r2SCAN meta-GGA predicts that a Ga atom (bonded to 5 O at 1.89 to 2.04 Å) in amorphous In-Ga oxide (In:Ga = 1:1) (defect-free, quenched sample 7) (remark: such values missed their lab check; a learned potential made the glass) has a nuclear quadrupole coupling constant C_Q of ⁷¹Ga of 11.4 MHz and a η (EFG) of 0.47.
LAK on r2SCAN geometries predicts that an O atom (bonded to 2 Ga and 1 Zn; 2.71 Å from the defect) at an O vacancy holding one H (charge +1; as H on metal; the missing O was bonded to 3 Ga; nearest metals Ga at 1.6 Å, Ga at 1.9 Å, Ga at 2.3 Å, Ga at 3.2 Å and Ga at 3.6 Å) in amorphous Ga-Zn oxide (Ga:Zn = 5:1) (remark: such values missed their lab check; a learned potential made the glass; includes a lasting rearrangement of the glass) has a ¹⁷O QCC (C_Q) of 5.79 MHz.
PBEsol on HSE06 geometries predicts that a Ti substitutional on Hf paired with an In substitutional on Hf in baddeleyite-type HfO2 (charge 0, spin 1/2, about C1 symmetry, nucleus: Hf with 7 O at 2.03 to 2.24 Å, 3.94 Å from the atom with the most spin) (remark: a lower, rearranged state exists) has an atomic spin population (Voronoi partitioning) of -0.001 electrons.
TASK on r2SCAN geometries gives InSb (F-43m) at a substitutional Mg doping level of 2.3×10²⁰ cm⁻³ (In-site dopant fraction x = 1.56%) (periodic array of neutral dopants, at the undoped r2SCAN+rVV10 lattice, no spin-orbit coupling) (remark: not checked against measurements) a relative band velocity at EF (doped/undoped, with the dopant-array band-folding correction) of 0.98, a Bloch spectral weight of the unfolded band at the Fermi level EF of 99 %, a Mg band character at EF of 0.1 % and a site-projected band weight at the Fermi surface (replaced atom, before doping) of 0.3 %.
r2SCAN on r2SCAN+rVV10 geometries predicts that a C atom (in C3CoO3; bonded to O and Co, and to Ti of the surface; one of 2 alike) of reacted Co(CO)3(NO) (split into C3CoO3 (on Si and Ti), N (on Si and Ti) and O (on Si and Ti)) on bare, unpassivated (001) surface of the C54 polymorph of TiSi2 (coverage 0.64 per nm²) (remark: the thin slab distorts; the surface is metastable, as it has a lower form; other products may be lower) has a Bader charge on C in the ground state of 0.84 e, an atoms-in-molecules (AIM) charge on C with the core vacancy present and its charge counted of 0.18 e, an extra electrons in the adsorbate's Bader volumes with the core hole relative to the ground state (overestimate of charge transfer) of 0.93 and a highest minus lowest initial-state C 1s core-level shift (CLS) among like atoms of 0.15 eV.
r2SCAN meta-GGA predicts that NbN (space group Fm-3m) (in biaxial tension in (110), equal strains in the plane, free along its normal) (remark: not checked against measurements; in r2SCAN the structure is unstable, or nearly so, even before it's strained; earlier instabilities weren't tested) has a biaxial σ_ideal (true stress, first peak) of 58.5 GPa, a biaxial ε_eng at σ_peak of 26 % and a theoretical strength as a fraction of the biaxial elastic modulus of 0.123.
HSE06 on r2SCAN geometries predicts that a Ga atom (bonded to 5 O; 3.41 Å from the defect) at interstitial H (charge +1; as a hydroxyl; nearest metals Zn at 2.4 Å, Ga at 2.6 Å, In at 2.7 Å, Ga at 2.9 Å and Ga at 3.3 Å) in amorphous In-Ga-Zn oxide (In:Ga:Zn = 1:4:1) (remark: such values missed their lab check; a learned potential made the glass) has a nuclear quadrupole coupling constant C_Q of ⁷¹Ga of 14.0 MHz.
HSE06 on r2SCAN geometries gives an O atom (bonded to 1 Ga and 3 Zn; 3.34 Å from the defect) at an O vacancy (charge +2; the missing O was bonded to 2 In and 1 Zn; nearest metals In at 1.7 Å, In at 2.4 Å, Zn at 2.8 Å, Ga at 3.1 Å and Zn at 3.5 Å) in amorphous phase of In-Ga-Zn-O with 2:1:2 cation stoichiometry (remark: such values missed their lab check; a learned potential made the glass) a ¹⁷O QCC (C_Q) of 1.91 MHz.
RPBE predicts that diffusion of the pair of substitutional Cu and a vacancy on Ni sites along the Σ7 (321)[-111] symmetric tilt grain boundary in CsCl-type NiAl (remark: not checked against measurements) has a point-defect segregation energy from bulk NiAl (negative if exothermic) of -0.31 eV.
HSE06 on r2SCAN geometries gives P_Si at the C core of the 90° Shockley partial dislocation in SiC (space group No. 216) (Burgers vector 1/6⟨112⟩, line along ⟨110⟩, glide plane (111), core structure: glide set, with the double-period reconstruction, one defect per 12.3 Å of line) (remark: the same calculation in r2SCAN missed its lab check in Si) a dislocation binding energy of the defect with charge +1, positive if attractive of 0.30 eV.
HSE06 on r2SCAN geometries predicts that a Zn atom (bonded to 4 O; 2.44 Å from the defect) at interstitial H (charge -1; as H on metal; nearest metals In at 1.8 Å, In at 2.2 Å, Zn at 2.4 Å, Ga at 3.1 Å and Ga at 3.3 Å) in InGaZnO4 in the amorphous state (remark: such values missed their lab check; a learned potential made the glass; usually not the lowest form at this charge; includes a lasting rearrangement of the glass) has a ⁶⁷Zn quadrupole coupling constant (C_Q) of -22.3 MHz.
r2SCAN meta-GGA gives a F interstitial defect paired with a Hf substitutional on Zr in m-ZrO2 (charge -1) (remark: such values missed their lab check) an initial-state O 1s core-level binding-energy shift relative to the perfect crystal (single atom 1.5 Å from the defect center, lower value of the 2 inequivalent sites at that distance) of -0.31 eV, an O 1s BE shift vs. defect-free bulk in the initial-state approximation (single atom 1.5 Å from the defect centre, higher-valued of 2 environments at this distance) of -0.15 eV, an initial-state O 1s core-level binding-energy shift relative to the perfect crystal (single atom 2.5 Å from the defect center, lower value of the 2 inequivalent sites at that distance) of -0.26 eV, an O 1s BE shift vs. defect-free bulk in the initial-state approximation (single atom 2.5 Å from the defect centre, higher-valued of 2 environments at this distance) of -0.17 eV, an O 1s initial-state CLS (binding-energy scale, perfect-crystal reference) of one atom at a distance of 2.8 Å from the defect centre of -0.29 eV and an O 1s initial-state CLS (binding-energy scale, perfect-crystal reference) of one atom at a distance of 3.2 Å from the defect centre of -0.17 eV.
HSE06 hybrid DFT gives Ga on Si's site near the interface of amorphous SiO2 on amorphous InGaZnO4 (5.7 Å into the amorphous SiO2 from interface 2, at a site bonded to 4 O) (remark: one site in one model) an integrated spin density in charge state -1 of 0.00 Bohr magnetons, a shortest interatomic distance from the Ga atom to a bonded neighbour, O, charge state -1 of 1.784 Å and an IAO atomic charge of Ga for the defect in charge state -1 of 1.21 e.
RPBE predicts that Li at the Mo Σ3 (111) symmetric tilt GB with [1-10] tilt axis (bcc) (one solute atom per 0.69 nm²) (remark: the same calculation in r2SCAN missed its lab check) has a ΔE_seg for the most stable segregation site, bulk Mo substitutional reference (negative = attractive) of -0.36 eV.
DFT (PBEsol) predicts that N diffusion along the coincidence interface of Cu(111) with Ta-terminated trigonal Ta2N(0001) (matched at 13:9 surface cells, rotated by 13.9°, Ta2N strained by -1.2% and -1.2%) (remark: the same calculation in r2SCAN missed its lab check; an idealized interface; some host atoms leave their sites in the lowest form) has an interstitial N energy relative to the most stable N site there of 0.00 eV.
r2SCAN meta-GGA gives a F substitutional on O paired with a B substitutional on Be in wurtzite BeO (space group No. 186) (charge 0, C1 symmetry, local vibrational mode: the only one) (remark: may lie within the host's longitudinal optical band) a mode kinetic energy fraction on the defect B of 0.47, a mode kinetic energy fraction on O at 1.46 Å from the defect's B of 0.22, a kinetic energy distribution (KED) fraction for one beryllium atom 1.95 Å from the defect's boron of 0.04, a kinetic energy distribution (KED) fraction for one beryllium atom 1.87 Å from the defect's boron of 0.04, a mode kinetic energy fraction on O at 1.60 Å from the defect's B of 0.02 and a tilt of the defect B atom's oscillation direction away from the c-axis of 69 °.
LC-ωPBE-D3(BJ)/SMD//B3LYP-D4 with no outer waters gives the aqueous conversion of [Ru(C6H4O2)2(OH)(H2O)]²⁻ (octahedral, doublet, ligand bound by 4 phenolic O) to [Ru(C6H4O2)2(OH)(H2O)2]²⁻ (octahedral, doublet, ligand bound by 3 phenolic O) (balanced by liquid water; ligand, in any protonation state: catecholate) (remark: not checked against measurements) a standard ΔG at 25 °C of 37.4 kJ mol⁻¹.
harmonic transition-state theory on rev-vdW-DF2 predicts that the reaction BF* + H* → HF* + B* on Pt(111) (remark: this method missed its lab check on barriers; the saddle is only one stage's, and another may be higher; DFT didn't follow the whole path) has a log10(kf/s⁻¹) at 200 °C, per site at unit coverages of -12.2, a log10(kf/s⁻¹) at 300 °C, per site at unit coverages of -7.8, a log10(kf/s⁻¹) at 400 °C, per site at unit coverages of -4.7 and a common logarithm of the rate constant of the back reaction in s⁻¹ per site, at 300 °C and unit coverages of 10.0.
r2SCAN+rVV10//rev-vdW-DF2 gives the reaction ZrBr2* → ZrBr* + Br* on Si-terminated ZrSi2(021) (axes c < a < b) (remark: this method puts whole depositions too far uphill) a ΔE of reaction with adsorbates at infinite separation of 0.00 eV.
BEEF-vdW on rescaled rev-vdW-DF2 geometries gives substitutional Zn at a lattice site 3.4 Å below the ferromagnetic Ni(100) surface (remark: the same calculation in rev-vdW-DF2 missed its lab check on pure metals) an incorporation energy of Zn in place of Ni with respect to crystalline Zn and ferromagnetic crystalline Ni of -0.41 eV and an E_seg (vs. equivalent site 5.2 Å deep, negative when this site is preferred) of 0.03 eV.
harmonic transition-state theory on rev-vdW-DF2 predicts that Ir(CH2CHCH2)2* → Ir(CH2CHCH2)(CH2CHCH)* + H* on Ir(111) (remark: this method missed its lab check on barriers) has a log10 of the forward rate coefficient in s⁻¹ at 200 °C of 9.6, a log10 of the forward rate coefficient in s⁻¹ at 300 °C of 10.1, a log10 of the forward rate coefficient in s⁻¹ at 400 °C of 10.5 and a common logarithm of the rate constant of the back reaction in s⁻¹ per site, at 300 °C and unit coverages of 6.2.
LAK on r2SCAN geometries predicts that an O atom (bonded to 2 In and 1 Ga; 3.21 Å from the defect) at an O vacancy holding one H (charge -1; as H on metal; the missing O was bonded to 2 In and 1 Ga; nearest metals In at 1.8 Å, In at 1.8 Å, Ga at 2.1 Å, In at 3.1 Å and Ga at 3.2 Å) in amorphous In-Ga-Zn oxide (In:Ga:Zn = 4:2:3) (remark: such values missed their lab check; a learned potential made the glass; it may ionize in a larger cell; metals trap two of the electrons, and in HSE06 such forms are almost never as stable as charge +1) has a ¹⁷O QCC (C_Q) of 1.82 MHz.
RPBE predicts that hafnium diffusion along the (11-22)[1-100] symmetric tilt grain boundary in hexagonal close-packed ruthenium (remark: the same calculation in r2SCAN missed its lab check) has a substitutional Hf energy relative to the most stable Hf site there of 0.00 eV and a relative energy of the substitutional Hf–vacancy pair on Ru sites, referenced to the most stable Hf state there of 1.58 eV.
rev-vdW-DF2//r2SCAN+rVV10 predicts that the etch step *Al + *OH + HF(g) → *Al-F + H2O(g) (HF turning OH into H2O) on hydroxylated α-Al2O3(1-102) with 4.1 terminal and 4.1 bridging OH per nm² (1.22 nm² cell) (remark: not checked against measurements; a better way to the gas may need less) has an energy required to desorb the volatile reaction product of 1.65 eV.
harmonic transition-state theory on RPBE//rev-vdW-DF2 predicts that the reaction CH3CH2CH2CH2* → CH3CH2CH2CH* + H* on Rh(100) has a log10 of the forward rate coefficient in s⁻¹ at 200 °C of 11.2, a log10 of the forward rate coefficient in s⁻¹ at 300 °C of 11.6, a log10 of the forward rate coefficient in s⁻¹ at 400 °C of 11.8 and a common logarithm of the rate constant of the back reaction in s⁻¹ per site, at 300 °C and unit coverages of 8.8.
DFT (PBEsol) gives a (001)-stacked superlattice of perovskite-structured SrTiO3 and SrHfO3 (1 and 3 cation planes in turn, stress-free, space group Pc, pseudocubic axes a ≤ b, single domain at 0 K and fixed strain) (remark: not checked against measurements; the cell is polar, so this may be a frozen ferroelectric's response; omits the quantum motion that keeps real SrTiO3 non-polar) a k value normal to the layers between fields of ±1 MV/cm of 39.7, a P_ind at 1 MV/cm along the stacking direction, stiffer sense of 3.42 μC/cm2, a stored energy density at 1 MV/cm applied perpendicular to the layers, stiffer field sense of 1.71 J/cm³, a ΔP(1 MV/cm) normal to the layers, softer sense of 3.44 μC/cm2 and an energy density stored at 1 MV/cm normal to the layers, in the softer sense of 1.71 J/cm³.
DLPNO-CCSD(T)/CBS//B3LYP-D4 plus ωB97M-V/SMD solvation predicts that the aqueous cleavage of the Si-O bond of Si(OH)2-O in the ring Si(OH)2O(SiH2O) (a cluster model of strained SiO2) by two HF (3 further explicit waters, etchant at 1 mol/L, its parts already together, associative path) (remark: this method missed its lab check; the change with temperature is unreliable) has a lg(k/s⁻¹) per bond from Eyring theory at 80 °C and c(preassociated etchant) = 1 mol/L of 5.1.
LC-ωPBE-D3(BJ)/SMD//B3LYP-D4 gives the wet step in which water, helped by H3PO4, hydrolyses the Si-O bond of Si(CH2Cl)(CH3)2-OSiH3 (silylated oxide or low-k film cluster model) in aqueous solution (3 further explicit waters, etchant at 1 mol/L, direct path with no adduct) (remark: this method missed its lab check; the change with temperature is unreliable) a log10 k (Eyring, per bond, k in s⁻¹, 80 °C, 1 M etchant) of -3.9 and a log10 k (Eyring, per bond, k in s⁻¹, 160 °C, 1 M etchant) of -2.7.
r2SCAN meta-GGA predicts that an O atom (bonded to 2 In and 2 Ga at 1.88 to 2.38 Å) in non-crystalline In-Ga oxide of metal composition In:Ga = 3:1 (defect-free, quenched sample 5) (remark: such values missed their lab check; a learned potential made the glass) has a ¹⁷O QCC (C_Q) of 2.88 MHz and a η (EFG) of 0.67.
RPBE//rev-vdW-DF2 gives Al(CH3)2Cl* → Al(CH3)Cl* + CH3* on the (110) face of CoAl, Al/Co-terminated, with 6.6 CO nm⁻² preadsorbed (0.91 nm² cell) (remark: the saddle has no imaginary mode on a rigid slab; the layer rearranges into a higher form than its reference, and a lower one may exist; it binds differently on the clean surface) a transition-state energy relative to that on the clean surface, both referenced to the gas phase of 1.27 eV.
r2SCAN with half a core hole predicts that an O atom (neighbours Zn at 1.94 Å (which has 4 O), Zn at 1.95 Å (4 O), Zn at 1.96 Å (4 O), In at 2.12 Å (6 O)) in amorphous In-Zn oxide (In:Zn = 1:2) (defect-free, quenched sample 1, 1 eV broadening, energy scale calibrated to ZnO's measured peak) (remark: not checked against measurements; a learned potential made the glass) has a cross section at the 1st of 4 maxima in the O K-edge NEXAFS spectrum of 0.89 Mb, an O K-edge absorption cross section at the 2nd of 4 peaks of 0.87 Mb, an O K-edge absorption cross section at the 3rd of 4 peaks of 1.00 Mb and an O K-edge XAS peak cross-section (peak 4 of 4) of 0.63 Mb.
rev-vdW-DF2//r2SCAN+rVV10 predicts that the reaction H* → H(g) (desorption of a radical) at a surface As atom on β2(2×4) reconstruction of otherwise bare InAs(001) (a neighbouring As bears nothing, the dimer is a top one, 2.96 nm² cell) (remark: not checked against measurements) has a desorption energy (E_des) of 2.01 eV.